DFT results

RPBE gives DB_As (back bonds to two Ga and one In) near the interface of Al2O3 with (110)-oriented In0.5Ga0.5As (1.0 Å into the In0.5Ga0.5As from interface 1, the upper (110) face of In0.5Ga0.5As against Al2O3, total charge 0, reaction: As• + H2O → As-OH + H) (remark: one path at one site in one model; the released atom ends up bonded, not free; an end point may not be fully relaxed; more than one step, with one saddle converged; not checked against measurements) a transition-state energy relative to the isolated neutral dangling bond and gas-phase H2O of 2.10 eV.

HISS gives the •Si≡Si3 defect near the HfSiO4/Si(001) interface (0.5 Å into the Si from interface 2, the lower (001) face of Si against HfSiO4, total charge 0, reaction: Si• + H2O → Si-OH + H) (remark: one path at one site in one model; the released atom ends up bonded, not free; an end point may not be fully relaxed; more than one step, with one saddle converged; not checked against measurements) a transition-state energy relative to the isolated neutral dangling bond and gas-phase H2O of 0.97 eV.

RPBE gives a threefold-coordinated Si atom (O_3≡Si•) near the interface of SiO2 on Si(001) (model 4) (3.3 Å into the amorphous SiO2 from interface 1, total charge 0, reaction: Si• + H2O → Si-OH + H) (remark: one path at one site in one model; the bonds that change differ from those named; a higher saddle may be missing; only one step of a longer route, starting from an intermediate; not checked against measurements) a transition-state energy relative to the isolated neutral dangling bond and gas-phase H2O of 0.68 eV.

r2SCAN meta-GGA gives a Ga dangling bond (backed by three As) near the interface of HfO2 on GaAs(110) (1.0 Å into the GaAs from interface 1, the upper (110) face of GaAs against HfO2, total charge 0, reaction: Ga• + H2O → Ga-OH + H) (remark: one path at one site in one model; the released atom ends up bonded, not free; may include a change elsewhere in the stack; not checked against measurements) a transition-state energy relative to the isolated neutral dangling bond and gas-phase H2O of 0.58 eV and an energy of the reaction-path end point relative to the neutral dangling bond and H2O at infinite separation of -0.56 eV.